Relaxed structures from a DFT study of an O vacancy near the interface of HfO2 on In-terminated InP(001)

They can include metastable forms and reference structures, such as a clean host or a free molecule. Learned potentials proposed many of the starting structures, and made any amorphous part.

A periodic cell (H2Hf40In48O90P40, charge +2), relaxed in r2SCAN:
220
Lattice="11.8136 0 0 0 11.8136 0 -0.8021 0.7051 27.9106" pbc="T T T"
In 5.95 2.755 0
O 1.425 1.442 0.176
In 9.09 5.612 0.194
In 11.562 8.965 0.346
In 5.211 9.314 0.252
In 11.557 3.163 0.506
H 9.897 10.474 0.61
In 8.844 0.159 0.725
In 2.761 0.125 1.198
P 7.166 4.513 1.542
P 1.361 4.81 1.575
P 10.039 7.457 1.667
P 4.03 7.575 1.654
P 6.975 10.518 1.695
P 4.367 1.89 1.87
P 1.075 10.363 2.047
P 10.121 1.809 2.102
In 5.666 6.082 3.015
In 8.495 8.99 3.105
In 2.684 3.345 3.198
In 11.602 6.06 3.177
In 5.686 0.197 3.315
In 8.483 3.237 3.361
In 2.675 8.91 3.378
In 11.524 0.192 3.456
P 7.071 7.522 4.621
P 1.295 1.738 4.696
P 4.22 4.716 4.67
P 10.066 4.68 4.723
P 9.957 10.442 4.688
P 4.144 10.523 4.724
P 7.107 1.67 4.807
P 1.154 7.494 4.791
In 2.681 0.211 6.203
In 11.534 3.143 6.16
In 5.593 3.183 6.193
In 2.705 6.079 6.22
In 8.557 6.119 6.183
In 5.636 9.014 6.153
In 11.483 9.036 6.187
In 8.582 11.953 6.219
P 10.086 1.626 7.647
P 1.181 4.615 7.648
P 1.165 10.535 7.638
P 4.128 1.707 7.669
P 7.081 4.64 7.678
P 4.152 7.585 7.675
P 10.032 7.565 7.671
P 7.099 10.474 7.663
In 8.583 3.113 9.079
In 2.624 3.16 9.139
In 11.526 6.094 9.126
In 2.632 9.05 9.117
In 5.607 11.992 9.061
In 5.598 6.107 9.178
In 8.578 9.015 9.158
In 11.528 11.976 9.178
P 7.098 1.617 10.538
P 1.166 1.699 10.637
P 10.052 4.585 10.56
P 4.024 4.685 10.638
P 1.176 7.571 10.627
P 4.115 10.557 10.551
P 7.098 7.571 10.65
P 10.111 10.41 10.655
In 5.545 3.112 11.895
In 5.584 9.103 12.02
In 8.55 11.887 11.975
In 2.645 12.008 12.034
In -0.255 3.238 12.112
In 8.593 6.026 12.051
In 2.546 6.133 12.224
In -0.271 8.924 12.235
P 9.992 1.63 13.365
P 6.975 4.57 13.376
P 4.194 1.638 13.506
P 4.137 7.715 13.576
P 1.274 10.536 13.593
P 7.05 10.531 13.563
P 10.066 7.331 13.658
P 0.978 4.755 13.761
In 8.306 2.914 14.693
In 2.873 3.389 14.67
In 11.244 11.824 14.744
In 5.675 6.15 14.831
In 8.457 8.857 14.836
In 5.821 0.404 15.034
In 3.029 9.433 15.079
O 10.003 10.229 15.382
O 4.016 5.031 15.569
O 9.532 4.2 15.714
In 11.071 6.002 15.675
O 7.24 7.226 15.899
O 7.099 1.763 15.971
O 4.535 10.707 15.968
O 2.496 2.971 16.729
O -0.308 8.067 16.673
H 2.427 8.929 16.652
O -0.287 11.864 16.806
O 1.048 5.785 17.066
Hf 10.716 9.871 17.217
Hf 2.992 5.022 17.324
O 5.104 1.222 17.618
O 10.292 5.7 17.596
O 8.73 9.165 17.592
Hf 9.277 3.921 17.677
O 6.908 11.377 17.765
O 9.108 1.845 17.852
O -0.403 3.111 17.909
O 3.257 6.954 17.897
Hf 7.372 7.557 17.891
Hf 4.918 10.921 17.888
Hf 1.214 7.69 18.023
O 7.303 3.897 18.09
O 5.852 8.859 18.116
Hf 7.095 1.684 18.169
Hf 3.418 2.047 18.234
O 4.438 3.915 18.262
O 0.675 9.655 18.322
O 3.007 11.813 18.332
Hf 11.033 1.22 18.404
O 5.923 6.397 18.777
O 10.046 11.17 18.812
Hf -0.06 4.905 18.899
O 1.969 4.514 19.078
Hf 8.14 10.488 19.126
Hf 4.429 7.766 19.36
O 8.498 7.175 19.49
O 4.123 9.857 19.497
O 9.825 4.318 19.636
Hf 5.837 4.515 19.59
O 0.215 6.871 19.596
Hf 1.959 10.534 19.608
O 0.627 12.07 19.64
O 2.317 8.304 19.848
O 6.199 2.536 19.893
O 7.767 0.524 19.977
O 3.181 2.464 20.167
O 10.425 1.542 20.495
O 4.08 5.413 20.572
O 6.812 9.791 20.568
O 9.462 9.718 20.676
O 5 12.107 20.721
O 0.206 4.226 20.85
Hf 10.886 11.368 21.033
Hf 2.231 4.244 21.069
Hf 9.419 6.941 21.208
O 0.546 9.885 21.205
Hf 10.165 3.344 21.41
O 4.838 7.947 21.37
Hf 4.949 10.22 21.448
Hf 6.703 1.42 21.488
Hf 1.081 7.771 21.463
O 2.851 11.036 21.486
O 6.412 4.946 21.589
Hf 3.373 1.236 21.765
O 9.206 5.136 21.984
O 8.168 2.714 22.1
O 11.069 7.544 22.102
Hf 8.136 9.898 22.148
O 1.888 2.626 22.222
O 1.891 5.995 22.273
Hf 4.88 6.079 22.375
O 8.184 7.873 22.483
O 0.305 12.159 22.514
O 4.97 2.106 22.573
O 6.629 11.333 22.614
O 9.579 11.25 22.685
O 2.138 8.675 22.981
Hf 1.531 10.624 23.157
O 11.088 3.384 23.294
O 3.852 4.497 23.3
Hf 7.722 4.519 23.29
O 4.525 10.116 23.418
O 2.632 0.702 23.677
Hf 0.652 1.979 23.753
O 6.397 6.044 23.909
O -0.227 9.877 24.133
O 3.95 6.827 24.154
O 8.045 9.783 24.21
O 6.524 3.166 24.419
Hf 2.099 5.708 24.368
O 8.924 5.932 24.377
Hf 4.598 2.97 24.481
O 1.741 3.67 24.617
O 0.019 6.11 24.642
Hf 7.961 7.711 24.642
Hf 6.158 10.782 24.638
O 10.706 0.937 24.711
O 8.897 3.421 24.705
Hf 9.831 10.862 24.709
O 5.975 8.523 24.809
Hf 3.616 8.801 24.839
O 5.129 0.805 24.928
Hf 10.375 4.7 25.099
O 2.277 10.354 25.069
Hf -0.121 8.126 25.189
O 7.878 11.928 25.28
O 1.905 7.6 25.367
O 9.717 8.444 25.449
O 1.262 1.296 25.712
Hf 7.794 2.05 25.683
Hf 5.381 6.498 25.748
Hf 3.282 12.064 25.708
O 4.99 4.562 26.071
O 4.666 10.378 26.067
O 3.564 2.37 26.252
O -0.344 3.388 26.252
O 7.223 6.918 26.438
Hf -0.634 1.145 26.638
Hf 1.735 3.283 26.595
O 2.202 5.24 26.572
O 10.693 11.003 26.62
O 4.114 7.755 26.668
O 9.336 1.827 27.015
O 9.711 5.173 27.062
O 0.185 8.318 27.159
O 6.697 2.193 27.337
In 1.981 7.108 27.614
O 3.045 11.61 27.676

A periodic cell (H2Hf40In48O90P40, charge +2), relaxed in r2SCAN:
220
Lattice="11.8136 0 0 0 11.8136 0 -0.8021 0.7051 27.9106" pbc="T T T"
O 1.44 1.471 0.182
In 9.07 5.634 0.206
In 5.223 9.331 0.249
In 11.574 8.96 0.329
In 11.56 3.168 0.523
H 9.862 10.48 0.553
In 8.836 0.167 0.703
In 2.765 0.134 1.202
P 7.157 4.512 1.541
P 1.364 4.82 1.575
P 4.03 7.585 1.64
P 10.042 7.473 1.668
P 6.974 10.53 1.704
P 4.373 1.901 1.869
P 1.072 10.367 2.036
P 10.113 1.802 2.099
In 5.654 6.081 3.018
In 8.491 8.997 3.115
In 2.68 3.343 3.201
In 11.597 6.061 3.181
In 5.678 0.201 3.325
In 8.478 3.23 3.362
In 2.668 8.91 3.374
In 11.518 0.188 3.46
P 7.064 7.517 4.623
P 1.291 1.732 4.702
P 4.213 4.713 4.678
P 10.062 4.672 4.724
P 9.957 10.438 4.699
P 4.136 10.518 4.727
P 7.105 1.665 4.816
P 1.152 7.492 4.794
In 2.669 0.196 6.215
In 11.527 3.133 6.171
In 5.587 3.175 6.202
In 2.692 6.07 6.231
In 8.547 6.104 6.188
In 5.623 9.006 6.162
In 11.48 9.027 6.201
In 8.575 11.943 6.234
P 10.08 1.615 7.662
P 4.126 1.689 7.676
P 1.173 4.603 7.666
P 7.076 4.623 7.691
P 10.024 7.549 7.674
P 4.136 7.577 7.686
P 1.16 10.519 7.661
P 7.095 10.454 7.676
In 8.572 3.091 9.105
In 11.509 6.082 9.144
In 5.603 11.974 9.076
In 2.625 3.139 9.15
In 5.587 6.097 9.181
In 2.616 9.024 9.153
In 8.565 8.981 9.175
In 11.511 11.956 9.199
P 7.094 1.584 10.568
P 1.164 1.678 10.647
P 10.023 4.588 10.582
P 4.026 4.668 10.645
P 4.132 10.52 10.568
P 1.146 7.548 10.665
P 7.089 7.533 10.671
P 10.096 10.377 10.669
In 5.561 3.114 11.911
In 8.524 11.818 12.013
In 2.645 11.965 12.03
In -0.259 3.24 12.1
In 8.546 5.984 12.115
In 5.601 9.072 12.059
In 2.54 6.101 12.237
In -0.33 8.882 12.286
P 9.994 1.613 13.32
P 4.175 1.641 13.479
P 6.96 4.508 13.486
P 4.143 7.658 13.579
P 1.282 10.48 13.575
P 7.048 10.479 13.638
P 9.946 7.348 13.719
P 0.957 4.734 13.783
In 8.332 2.811 14.731
In 2.832 3.334 14.681
In 11.298 11.846 14.675
In 5.625 6.118 14.924
In 5.767 0.401 15.004
In 8.371 8.834 15.086
In 3.027 9.368 15.07
O 10.071 10.235 15.26
O 3.932 4.995 15.592
In 10.999 5.999 15.665
O 9.64 4.075 15.753
O 4.404 10.784 15.862
O 7.202 1.567 16.034
O 7.19 7.088 16.005
O -0.266 7.999 16.608
H 2.413 8.806 16.627
O 2.528 2.853 16.773
O -0.264 11.894 16.757
Hf 10.771 9.853 17.07
O 0.863 5.671 17.151
Hf 2.917 4.907 17.343
O 8.816 8.87 17.304
O 9.821 5.903 17.55
O 5.199 1.06 17.617
Hf 9.264 3.844 17.686
O 5.237 8.736 17.725
Hf 4.834 10.693 17.811
O 9.037 1.835 17.914
O -0.478 3.089 17.947
Hf 7.911 6.728 17.855
O 6.884 10.96 17.92
O 3.137 6.811 17.951
Hf 1.161 7.643 18.036
O 7.455 4.664 18.081
Hf 7.175 1.149 18.242
Hf 3.54 1.94 18.235
O 4.477 3.916 18.237
O 0.678 9.629 18.261
O 2.976 11.767 18.334
Hf 10.978 1.141 18.372
O 9.885 11.026 18.57
Hf -0.069 4.869 18.983
O 6.064 6.516 18.969
O 1.934 4.468 19.125
Hf 8.256 9.87 19.077
Hf 4.427 7.753 19.242
O 8.542 7.688 19.546
O 9.83 4.332 19.617
Hf 5.869 4.557 19.566
O 0.057 6.868 19.622
O 4.088 9.854 19.582
Hf 1.933 10.499 19.614
O 0.524 12.001 19.597
O 6.503 2.542 19.672
O 2.244 8.293 19.821
O 3.247 2.444 20.144
O 7.801 12.092 20.078
O 10.4 1.542 20.485
O 4.103 5.338 20.572
O 6.797 9.663 20.595
O 9.564 9.758 20.738
O 5.042 12.135 20.707
O 0.217 4.23 20.883
Hf 2.282 4.237 21.099
Hf 10.907 11.427 21.11
Hf 9.536 7.087 21.249
O 0.564 9.904 21.229
Hf 6.766 1.416 21.405
Hf 10.156 3.356 21.424
O 4.781 7.934 21.362
Hf 4.969 10.193 21.419
Hf 1.127 7.799 21.498
O 2.845 11.085 21.476
O 6.432 4.935 21.573
Hf 3.442 1.246 21.766
O 9.237 5.239 21.918
O 8.2 2.759 22.078
Hf 8.137 10.021 22.137
O 1.92 2.615 22.206
O 11.134 7.598 22.249
O 1.912 6.01 22.262
Hf 4.896 6.112 22.339
O 5.043 2.151 22.537
O 8.267 7.964 22.489
O 0.33 12.189 22.527
O 6.639 11.397 22.614
O 9.579 11.341 22.722
O 2.174 8.704 22.98
Hf 1.577 10.661 23.162
O 11.098 3.377 23.263
O 3.849 4.511 23.288
Hf 7.756 4.575 23.256
O 4.543 10.143 23.405
O 2.665 0.73 23.683
Hf 0.675 2.014 23.765
O 6.429 6.094 23.869
O 3.973 6.843 24.14
O -0.193 9.926 24.127
O 8.039 9.836 24.185
O 6.564 3.227 24.409
Hf 2.131 5.719 24.373
O 8.957 5.985 24.355
Hf 4.643 2.998 24.457
O 1.753 3.686 24.613
Hf 7.977 7.765 24.62
Hf 6.169 10.833 24.627
O 10.745 0.956 24.72
O 8.93 3.465 24.681
O 0.043 6.11 24.653
Hf 9.848 10.873 24.73
O 5.993 8.552 24.799
Hf 3.651 8.824 24.829
O 5.15 0.849 24.913
Hf 10.371 4.748 25.149
Hf -0.102 8.142 25.136
O 2.312 10.379 25.071
O 1.923 7.628 25.345
O 7.899 11.964 25.29
O 9.736 8.534 25.413
O 1.293 1.322 25.726
Hf 7.827 2.091 25.669
Hf 5.41 6.524 25.726
Hf 3.305 12.098 25.712
O 5.016 4.593 26.051
O 4.695 10.416 26.064
O 3.595 2.408 26.247
O -0.319 3.415 26.247
O 7.255 6.943 26.418
Hf -0.616 1.172 26.644
Hf 1.754 3.304 26.599
O 2.228 5.264 26.559
O 10.706 11.033 26.635
O 4.142 7.777 26.651
O 9.361 1.877 27.007
O 9.707 5.195 27.079
O 0.179 8.319 27.116
O 6.714 2.214 27.315
In 1.983 7.131 27.596
O 3.061 11.633 27.676
In 5.148 3.468 27.886

A periodic cell (H2Hf40In48O90P40, charge +1, net moment 1 μB), relaxed in r2SCAN:
220
Lattice="11.8136 0 0 0 11.8136 0 -0.8021 0.7051 27.9106" pbc="T T T"
O 1.294 1.66 0.166
In 9.262 5.413 0.192
H 9.544 10.502 0.17
In 11.537 8.891 0.278
In 5.246 9.232 0.277
In 8.691 0.148 0.673
In 11.432 3.174 0.683
In 2.69 0.138 1.139
P 7.052 4.572 1.508
P 9.931 7.516 1.633
P 3.931 7.565 1.648
P 1.256 4.831 1.7
P 4.256 1.92 1.841
P 6.875 10.533 1.789
P 0.973 10.401 1.975
P 9.974 1.715 2.14
In 5.531 6.043 3.025
In 8.437 9.015 3.144
In 11.463 6.143 3.199
In 5.546 0.225 3.339
In 8.352 3.25 3.308
In 2.619 3.341 3.254
In 2.568 8.942 3.343
In 11.43 0.159 3.488
P 6.976 7.509 4.614
P 1.198 1.724 4.721
P 4.128 4.713 4.747
P 9.957 4.672 4.704
P 4.032 10.522 4.744
P 7.007 1.687 4.815
P 1.072 7.535 4.809
P 9.889 10.433 4.765
In 2.583 0.203 6.238
In 8.493 0.163 6.237
In 5.521 3.182 6.24
In 11.437 3.155 6.163
In 2.601 6.097 6.248
In 8.461 6.106 6.182
In 5.553 9.009 6.152
In 11.418 9.038 6.254
P 10.008 1.636 7.678
P 4.056 1.689 7.701
P 1.092 4.612 7.676
P 7.014 4.634 7.723
P 9.951 7.538 7.691
P 4.072 7.591 7.701
P 1.097 10.532 7.71
P 7.025 10.464 7.676
In 8.518 3.11 9.132
In 5.548 11.982 9.09
In 2.563 3.16 9.158
In 5.528 6.118 9.198
In 11.447 6.09 9.165
In 2.571 9.039 9.18
In 8.505 8.996 9.176
In 11.446 11.984 9.22
P 7.043 1.591 10.587
P 9.977 4.596 10.615
P 4.093 10.53 10.596
P 1.117 1.695 10.668
P 3.976 4.677 10.664
P 7.041 7.55 10.689
P 1.101 7.552 10.683
P 10.041 10.387 10.68
In 5.521 3.131 11.932
In 8.479 11.828 12.032
In 2.612 11.986 12.046
In -0.296 3.257 12.127
In 8.511 6.011 12.134
In 5.57 9.093 12.089
In 2.508 6.121 12.261
In 11.446 8.901 12.295
P 9.967 1.615 13.331
P 4.147 1.652 13.504
P 6.935 4.524 13.499
P 4.118 7.673 13.605
P 1.265 10.486 13.584
P 9.928 7.364 13.735
P 7.018 10.497 13.673
P 0.937 4.742 13.811
In 8.322 2.835 14.741
In 2.816 3.347 14.717
In 11.291 11.863 14.685
In 5.622 6.145 14.944
In 5.743 0.429 15.046
In 8.365 8.855 15.106
In 3.013 9.389 15.101
O 10.079 10.241 15.268
O 3.934 5.008 15.596
O 9.662 4.076 15.746
In 11.025 6.017 15.672
O 4.385 10.805 15.894
O 7.206 1.587 16.04
O 7.195 7.102 16.016
O -0.235 8 16.624
H 2.399 8.822 16.649
O 2.552 2.868 16.808
O -0.216 11.888 16.759
Hf 10.8 9.859 17.071
O 0.896 5.674 17.176
O 8.831 8.865 17.308
Hf 2.958 4.929 17.37
O 9.846 5.916 17.535
O 5.216 1.071 17.617
Hf 9.303 3.855 17.684
O 5.218 8.743 17.73
Hf 4.846 10.697 17.842
O 9.059 1.849 17.914
O -0.438 3.075 17.947
Hf 7.955 6.755 17.861
O 6.894 10.965 17.932
O 3.151 6.837 17.966
O 7.499 4.682 18.091
Hf 1.171 7.643 18.078
O 4.523 3.932 18.238
Hf 7.196 1.161 18.252
Hf 3.573 1.958 18.27
O 0.695 9.627 18.301
Hf 10.996 1.126 18.381
O 3.003 11.786 18.39
O 9.876 11.048 18.504
Hf -0.007 4.847 18.993
O 6.119 6.553 18.967
Hf 8.289 9.891 19.088
O 2 4.486 19.151
Hf 4.452 7.75 19.275
O 9.887 4.326 19.604
Hf 5.916 4.589 19.565
O 8.608 7.704 19.557
O 4.114 9.855 19.615
O 0.548 11.991 19.61
O 6.52 2.557 19.673
O 0.052 6.858 19.657
Hf 1.963 10.492 19.659
O 2.264 8.285 19.864
O 7.82 12.114 20.071
O 3.31 2.472 20.18
O 10.435 1.53 20.485
O 4.169 5.436 20.536
O 6.849 9.675 20.609
O 9.619 9.826 20.725
O 5.07 12.147 20.722
O 0.283 4.221 20.881
Hf 2.355 4.265 21.14
Hf 9.622 7.082 21.24
Hf 10.992 11.462 21.188
O 0.627 9.921 21.28
Hf 6.789 1.43 21.41
Hf 10.202 3.348 21.407
O 4.823 7.981 21.383
Hf 5.021 10.202 21.454
O 2.903 11.08 21.529
O 6.495 4.954 21.555
Hf 1.181 7.795 21.562
Hf 3.475 1.259 21.803
O 9.299 5.237 21.886
O 8.237 2.764 22.056
Hf 8.198 10.03 22.148
O 1.982 2.647 22.251
O 1.974 6.016 22.298
Hf 4.992 6.148 22.346
O -0.63 7.621 22.306
O 8.353 7.978 22.476
O 5.079 2.154 22.565
O 6.685 11.399 22.618
O 0.423 12.228 22.578
O 9.635 11.345 22.749
O 2.151 8.678 23.09
O -0.612 3.372 23.185
O 3.95 4.559 23.18
Hf 1.649 10.686 23.227
Hf 7.81 4.578 23.257
O 4.617 10.11 23.446
O 2.725 0.755 23.747
Hf 0.768 2.064 23.88
O 6.524 6.12 23.861
O 4.066 6.866 24.172
O 8.096 9.841 24.201
O -0.107 9.955 24.158
O 9.082 5.969 24.301
O 6.57 3.292 24.441
Hf 2.296 5.699 24.432
Hf 4.613 3.029 24.477
O 8.99 3.452 24.602
O 0.219 6.078 24.568
Hf 8.091 7.74 24.614
O 10.855 0.894 24.707
O 2.205 3.595 24.652
Hf 6.238 10.865 24.651
O 6.109 8.525 24.847
Hf 9.909 10.844 24.754
O 5.207 0.865 24.929
Hf 3.741 8.819 24.92
Hf 10.537 4.68 24.993
Hf 0.025 8.115 25.053
O 2.404 10.369 25.121
O 9.857 8.538 25.341
O 7.962 12.023 25.256
O 2.034 7.596 25.473
Hf 7.872 2.144 25.655
O -0.036 3.177 25.717
Hf 5.545 6.566 25.773
Hf 3.386 12.084 25.795
O 1.438 1.2 25.9
O 4.924 4.651 25.984
O 4.796 10.426 26.109
O 3.716 2.38 26.39
O 7.432 6.838 26.406
Hf -0.602 1.204 26.624
O 2.126 5.225 26.64
Hf 1.835 3.248 26.652
O 4.326 7.832 26.71
O 10.674 11.058 26.679
O 10.097 5.076 26.904
O 9.444 2.034 26.967
O 0.147 8.282 27.069
O 6.736 2.254 27.308
In 1.804 7.042 27.711
O 3.114 11.581 27.752
In 5.131 3.495 27.865

A periodic cell (H2Hf40In48O90P40), relaxed in r2SCAN:
220
Lattice="11.8136 0 0 0 11.8136 0 -0.8021 0.7051 27.9106" pbc="T T T"
O 1.442 1.558 0.112
In 2.243 6.043 0.123
In 5.161 9.074 0.192
In 11.526 8.887 0.292
In 8.989 5.472 0.414
In 10.838 3.418 0.466
In 8.494 0.08 0.736
In 2.701 0.085 1.112
P 6.861 4.557 1.636
P 3.807 7.474 1.659
P 9.879 7.561 1.69
P 0.983 4.559 1.81
P 6.735 10.405 1.817
P 4.251 1.856 1.903
P 0.959 10.376 2.002
P 9.884 1.643 2.105
In 5.375 6.028 3.11
In 11.379 6.113 3.247
In 8.363 8.995 3.2
In 2.545 3.213 3.284
In 8.277 3.156 3.317
In 5.488 0.153 3.385
In 2.514 8.891 3.363
In 11.356 0.128 3.458
P 9.864 4.619 4.723
P 6.902 7.466 4.656
P 1.113 1.647 4.766
P 4.014 4.641 4.789
P 1.011 7.497 4.843
P 9.837 10.409 4.793
P 3.966 10.463 4.791
P 6.943 1.626 4.864
In 11.373 3.124 6.173
In 8.391 6.058 6.207
In 5.502 8.973 6.191
In 5.456 3.137 6.26
In 2.528 6.056 6.282
In 11.357 9.004 6.272
In 8.453 11.945 6.27
In 2.517 11.96 6.27
P 3.995 1.645 7.724
P 9.964 1.607 7.71
P 1.028 4.571 7.706
P 4.019 7.547 7.729
P 9.894 7.496 7.707
P 6.983 10.431 7.706
P 1.04 10.483 7.746
P 6.951 4.589 7.75
In 5.509 11.958 9.107
In 2.522 3.132 9.176
In 8.475 3.085 9.152
In 5.485 6.089 9.223
In 11.401 6.067 9.183
In 2.533 9.005 9.204
In 8.469 8.967 9.194
In 11.41 11.96 9.242
P 7.006 1.566 10.605
P 9.938 4.573 10.632
P 4.062 10.501 10.61
P 1.087 1.668 10.689
P 3.94 4.649 10.686
P 1.067 7.522 10.702
P 7.006 7.523 10.707
P 10.009 10.36 10.696
In 5.5 3.117 11.951
In 8.453 11.81 12.043
In -0.318 3.245 12.134
In 5.552 9.081 12.105
In 2.596 11.969 12.057
In 8.493 6.003 12.15
In 2.488 6.105 12.279
In 11.427 8.887 12.308
P 9.949 1.602 13.326
P 4.132 1.634 13.516
P 6.923 4.513 13.511
P 4.103 7.661 13.619
P 1.253 10.469 13.593
P 9.916 7.357 13.742
P 7.001 10.486 13.686
P 0.923 4.721 13.817
In 2.807 3.335 14.725
In 11.284 11.863 14.679
In 8.336 2.844 14.75
In 5.628 6.148 14.952
In 5.753 0.443 15.059
In 8.369 8.861 15.117
In 3.023 9.403 15.105
O 10.078 10.243 15.269
O 3.939 4.996 15.57
O 9.688 4.078 15.737
In 11.056 6.024 15.666
O 4.402 10.809 15.892
O 7.23 1.586 16.032
O 7.207 7.106 16.012
O -0.193 8.012 16.588
H 2.45 8.858 16.672
O -0.201 11.89 16.744
O 2.58 2.867 16.81
Hf 10.825 9.862 17.068
O 0.944 5.677 17.151
O 8.855 8.866 17.311
Hf 2.999 4.933 17.367
O 9.875 5.935 17.512
O 5.254 1.078 17.605
Hf 9.347 3.872 17.684
O 5.265 8.755 17.722
Hf 4.884 10.706 17.838
O 9.088 1.864 17.899
O -0.405 3.084 17.939
O 3.204 6.843 17.939
Hf 7.988 6.769 17.856
O 6.929 10.976 17.933
Hf 1.223 7.655 18.04
O 7.542 4.694 18.086
O 4.576 3.942 18.213
Hf 7.232 1.174 18.263
Hf 3.617 1.971 18.269
O 0.72 9.636 18.282
Hf 11.026 1.138 18.373
O 3.041 11.801 18.377
O 9.911 11.051 18.506
O 6.159 6.565 18.948
Hf 0.048 4.861 18.992
O 2.051 4.478 19.14
Hf 8.317 9.903 19.103
Hf 4.492 7.76 19.266
O 9.934 4.358 19.598
Hf 5.957 4.604 19.562
O 0.145 6.859 19.599
O 8.635 7.709 19.562
O 4.154 9.869 19.601
Hf 1.997 10.511 19.643
O 0.582 12.008 19.587
O 6.561 2.576 19.67
O 2.314 8.305 19.822
O 7.862 12.134 20.063
O 3.38 2.496 20.173
O 10.463 1.536 20.465
O 4.222 5.457 20.51
O 6.889 9.7 20.622
O 9.633 9.84 20.729
O 5.122 12.16 20.711
O 0.332 4.246 20.877
Hf 2.406 4.283 21.14
O 0.653 9.934 21.245
Hf 11.019 11.462 21.17
Hf 9.606 7.096 21.272
Hf 6.833 1.456 21.423
Hf 10.235 3.353 21.399
O 4.881 7.993 21.359
Hf 5.057 10.219 21.438
O 6.555 4.991 21.544
Hf 1.241 7.811 21.523
O 2.934 11.117 21.492
Hf 3.53 1.277 21.795
O 9.353 5.235 21.915
O 8.279 2.779 22.066
O 2.034 2.658 22.232
O -0.593 7.635 22.204
Hf 8.233 10.056 22.18
O 2.059 6.051 22.26
Hf 5.042 6.163 22.337
O 8.372 8.009 22.518
O 5.136 2.176 22.562
O 6.752 11.454 22.619
O 0.451 12.217 22.56
O 9.707 11.319 22.764
O 2.313 8.753 22.937
O -0.565 3.326 23.138
O 4.007 4.573 23.144
Hf 1.685 10.682 23.2
Hf 7.851 4.61 23.289
O 4.694 10.167 23.426
O 2.771 0.761 23.712
Hf 0.831 2.032 23.867
O 6.551 6.122 23.882
O 4.117 6.888 24.157
O -0.041 9.886 24.198
O 8.125 9.887 24.237
O 9.119 6.026 24.31
Hf 2.339 5.758 24.428
O 0.293 6.128 24.411
Hf 4.634 3.062 24.486
O 6.6 3.326 24.468
O 9.023 3.522 24.633
O 2.276 3.627 24.638
O 10.903 0.86 24.713
Hf 8.127 7.773 24.676
Hf 6.28 10.942 24.658
O 6.141 8.531 24.82
Hf 9.975 10.837 24.783
O 5.217 0.924 24.928
Hf 10.657 4.715 24.882
Hf 3.789 8.854 24.86
Hf 0.048 8.067 25.149
O 2.46 10.39 25.076
O 8 12.114 25.231
O 2.054 7.669 25.321
O 9.866 8.603 25.421
O 0.022 3.118 25.617
Hf 7.908 2.211 25.694
O 1.475 1.183 25.829
Hf 5.556 6.604 25.775
Hf 3.403 12.101 25.79
O 4.918 4.684 25.993
O 4.844 10.469 26.082
O 3.716 2.403 26.429
O 7.415 6.876 26.459
Hf -0.574 1.268 26.631
Hf 1.819 3.275 26.628
O 2.089 5.276 26.645
O 10.699 5.24 26.712
O 4.371 7.927 26.696
O 10.672 11.103 26.739
O 9.523 2.23 26.966
O 0.166 8.225 27.16
O 6.725 2.28 27.334
O 3.1 11.509 27.721
H 8.528 11.287 27.848
In 5.089 3.499 27.877
